## (101)-oriented alpha-cristobalite SiO2 with a silanol number of 4.9 OH/nm2 (all single silanols), reaction O-H* + SiH3(NsBu2) → O-SiH2(NsBu2)* + H2 (first ligand exchange; NsBu2 = di-sec-butylamido), 1.63 nm² supercell
HSE06-D3(BJ)//r2SCAN+rVV10 results
position of the reacted slab's lowest empty electronic state relative to E_vac after release of any product gas: -0.91 eV

## (110)-oriented silicon in which every top surface atom carries one H atom, etch step (*Si)(*SiH)Si(OH)2 + H2O(g) + H2O(g) → (*Si)Si(OH)3 + *SiH2 + H2O(g) (H2O breaking the Si-Si chain bond, with a second H2O as the proton's relay; once the site has reacted with 1 H2O), 1.25 nm² surface cell
HSE06-D3(BJ)//r2SCAN+rVV10 results
remark: its k-points omit Γ, so the gap may be too wide
bottom of the slab's unoccupied states relative to vacuum at the end of the step, with any evolved gas removed: -2.77 eV

## Si0.5Ge0.5(100), with OH on each dimer's Si and H on its Ge, on alternate sides of the row, etch step (*GeH)(*Si)2Si(OH) + HBr(g) → (*GeH)(*Si)2SiBr + H2O(g) (HBr replacing OH), at the Si that starts bonded to O at 1.66, Si at 2.35, Si at 2.36 and Ge at 2.47 Å, whose 1.66 Å bond breaks, 1.22 nm² cell
r2SCAN+rVV10 results
remark: its k-points omit Γ, so the gap may be too wide; one random arrangement of the alloy
bottom of the slab's unoccupied states relative to vacuum at the end of the step, with any evolved gas removed: -3.42 eV

## (110)-oriented germanium in which every top surface atom carries one H atom, etch step (*Ge)(*GeH)GeF2 → the surface without it + GeF2(g) (GeF2 leaving; once the site has reacted with 1 HF), 1.36 nm² surface cell
r2SCAN+rVV10 results
remark: its k-points omit Γ, so the gap may be too wide
bottom of the slab's unoccupied states relative to vacuum at the end of the step, with any evolved gas removed: -3.61 eV